compound, symmetry, system, theory, result
α-gallia, -, -1.2% (101̄0) biaxial strain, r²SCAN, "strain energy per atom 3.637 meV atom⁻¹; average in-plane normal stress (+ tensile, − compressive) -4.863 GPa"
NiMoF6, R-3, -1.2% uniaxial strain along [0001], r²SCAN, mean atomic volume 12.6 Å^3/atom